{"formula": "L12 MgPt3", "case": "neutral Mg-site vacancy, at the Mg-rich extreme", "xc": "r2SCAN", "formation enthalpy [eV]": 3.2}
{"formula": "rhombohedral GaZr4N4 (gallium zirconium nitride)", "sg": "R3m", "case": "neutral Ga-site vacancy, at the Ga-rich extreme", "xc": "r2SCAN", "formation enthalpy [eV]": 2.3}
{"formula": "Ag4Ru4O13", "sg": "F-43m", "case": "neutral O vacancy, O-rich", "xc": "r2SCAN", "formation enthalpy [eV]": -0.7}
{"formula": "PbSnTe2", "sg": "R-3m", "case": "neutral Sn vacancy, Sn-rich", "xc": "r2SCAN+rVV10", "formation enthalpy [eV]": 0.7}
{"formula": "cubic MgZrN2 (magnesium zirconium nitride)", "sg": "Fd-3m", "case": "neutral N-site vacancy, at the N-rich extreme", "xc": "r2SCAN", "formation enthalpy [eV]": 3.4}
{"formula": "orthorhombic ordered Ba0.5Sr1.5GaNbO6", "sg": "Ibam", "case": "neutral O-site vacancy, at the O-rich extreme", "xc": "r2SCAN", "formation enthalpy [eV]": 5.7}
{"formula": "tetragonal ordered In0.5Ga0.5N", "sg": "I-42d", "case": "neutral Ga-site vacancy, at the Ga-rich extreme", "xc": "r2SCAN", "formation enthalpy [eV]": 7.2}
{"formula": "cubic Co-Pt compound CoPt7", "sg": "Fm-3m", "case": "neutral Co-site vacancy, at the Co-rich extreme", "xc": "r2SCAN", "formation enthalpy [eV]": 0.8}
{"formula": "orthorhombic SrIn2Se4 (strontium indium selenide)", "sg": "Pnma", "case": "neutral In-site vacancy, at the In-rich extreme", "xc": "r2SCAN+rVV10", "formation enthalpy [eV]": 3.6}
{"formula": "hexagonal NaWN2 (sodium tungsten nitride)", "sg": "P63/mmc", "case": "neutral N-site vacancy, at the N-rich extreme", "xc": "r2SCAN", "formation enthalpy [eV]": -0.8}
{"formula": "tetragonal Ba4Te3Br", "sg": "I4/mmm", "case": "neutral Br-site vacancy, at the Br-rich extreme", "xc": "r2SCAN+rVV10", "formation enthalpy [eV]": 4.3}
{"formula": "cubic Ac2Sn2O7 (actinium tin oxide)", "sg": "Fd-3m", "case": "neutral O-site vacancy, at the O-rich extreme", "xc": "r2SCAN", "formation enthalpy [eV]": 4.8}
{"formula": "orthorhombic La11Al12O35 (lanthanum aluminum oxide)", "sg": "Amm2", "case": "neutral O-site vacancy, at the O-rich extreme", "xc": "r2SCAN", "formation enthalpy [eV]": -0.7}
{"formula": "PdIn2", "sg": "Im-3m", "case": "neutral Pd vacancy, Pd-rich", "xc": "r2SCAN", "formation enthalpy [eV]": -0.3}
{"formula": "orthorhombic La3AgSb2Te2", "sg": "I212121", "case": "neutral Ag-site vacancy, at the Ag-rich extreme", "xc": "r2SCAN+rVV10", "formation enthalpy [eV]": -0.1}
{"formula": "cubic BaFeO3", "sg": "Pm-3m", "case": "neutral O-site vacancy, at the O-rich extreme", "xc": "r2SCAN+U", "formation enthalpy [eV]": 0.2}
{"formula": "Lu3ThV4O12", "sg": "Pm", "case": "neutral O vacancy, O-rich", "xc": "r2SCAN", "formation enthalpy [eV]": 6.1}
{"formula": "monoclinic NaSr5GeSe5", "sg": "Pm", "case": "neutral Se-site vacancy, at the Se-rich extreme", "xc": "r2SCAN", "formation enthalpy [eV]": 4.8}
{"formula": "tetragonal Ni2Th13O24 (nickel thorium oxide)", "sg": "P4/mmm", "case": "neutral O-site vacancy, at the O-rich extreme", "xc": "r2SCAN", "formation enthalpy [eV]": 6.8}
{"formula": "monoclinic LiY2AgTe4 (lithium yttrium silver telluride)", "sg": "P21", "case": "neutral Te-site vacancy, at the Te-rich extreme", "xc": "r2SCAN+rVV10", "formation enthalpy [eV]": 3.0}
{"formula": "AlAsO4", "sg": "P3121", "case": "neutral O vacancy, O-rich", "xc": "r2SCAN", "formation enthalpy [eV]": 3.5}
{"formula": "dolomite-type SrSn(BO3)2", "sg": "R-3", "case": "neutral O vacancy, O-rich", "xc": "r2SCAN+rVV10", "formation enthalpy [eV]": 5.5}
{"formula": "monoclinic Sr12Ca4BiAs3Te10", "sg": "Pm", "case": "neutral Te-site vacancy, at the Te-rich extreme", "xc": "r2SCAN+rVV10", "formation enthalpy [eV]": 4.0}
{"formula": "hexagonal B3C3N2", "sg": "P-6m2", "case": "neutral N-site vacancy, at the N-rich extreme", "xc": "r2SCAN", "formation enthalpy [eV]": 6.9}